Computed values

Task: estimate the BLYP result for the neutral V(Zr) defect in ZrTi2Al5 [C2/m] (32-atom cell, from the pure elements) (remark: doubtful: it includes the strain energy of another functional's geometry).
Answer: formation energy 1.83 eV

Task: estimate the r²SCAN+SOC result for the Al(Pt) defect (site 2 of 3) in Y2Pt4NiGa3 [C222] (1 in 12).
Answer: average DOS within approximately ±0.4 eV of the Fermi level 0.543 states/eV per atom

Task: estimate the HSE06 result for the (010) surface of Sc2ZrNiAu2Al3 [Amm2] (12.5 Å film).
Answer: theoretical band-gap energy 0.00 eV

Q: What does HSE06 give for the neutral B(i) defect in ScZrCu10 [Pmmm] (24-atom cell, from the pure elements) (remark: doubtful: it includes the strain energy of another functional's geometry)?
A: The formation energy is 0.52 eV.

Q: What does r²SCAN+rVV10 give for VCoNi2Si5 [Imm2]?
A: The atomic volume is 12.9 A^3/atom.

Task: estimate the PBEsol result for a (010) slab of TaNi4Ga [C2/m] (11.7 Å film).
Answer: specific surface energy 2.67 J/m²

Task: estimate the PET-MAD-S 1.6 (machine-learned potential) result for ordered Cs0.75Na0.25Te [Immm].
Answer: ΔH_f -1.00 eV/atom

Q: What does PBEsol give for CsSnSe3 [P-1]?
A: The atomic volume is 34.8 A^3/atom.